Calculated properties

Within r2SCAN, Li8La7Ge10 in Cmmm is found to have a permittivity at 633 nm (ε1) of 11 and a permittivity at 633 nm (ε2) of 16.